Formula & Space group & Case & Method & Result \\
\hline
GaAlP2 & P-4m2 & +1% biaxial strain in the (001) plane, other dimensions held & PBEsol & energy relative to the unstrained cell 2.246 meV/atom; mean in-plane stress, positive in tension 1.860 GPa \\
Cu₂InGaS₄ & I4̄ & +5.4% [001]/[110] shear strain & GAM & energy relative to the unstrained cell 8.110 meV/atom; shear stress 2.235 GPa \\
rock-salt CdS & - & +0.5% axial strain in the [110] direction & N12 & energy relative to the unstrained cell 0.070 meV/atom; uniaxial stress, positive in tension 0.454 GPa \\
Sc₃Al₂N₅ & R3̄m & ε_biax = +1% in the (0001) plane & r²SCAN-L & energy relative to the unstrained cell 2.971 meV/atom; mean in-plane stress, positive in tension 5.344 GPa \\
Sc₂CF₂ & R3̄m & +2.25% (0001) biaxial strain, out-of-plane dimension fixed & rVV10 & energy relative to the unstrained cell 12.14 meV/atom; mean in-plane stress, positive in tension 6.223 GPa \\
Te₂Se & R3m & ε_biax = +2.4% in the (0001) plane & r²SCAN+D3(BJ) & energy relative to the unstrained cell 8.012 meV/atom; mean in-plane stress, positive in tension 1.688 GPa \\
AlAs & - & ε_biax = -0.75% in the (110) plane & TM & energy relative to the unstrained cell 1.232 meV/atom; mean in-plane stress, positive in tension -1.161 GPa \\
ZrSn₂S₂Se₄ & P3m1 & -1.2% axial strain in the [0001] direction & rVV10 & energy relative to the unstrained cell 0.388 meV/atom; uniaxial stress, positive in tension -0.412 GPa \\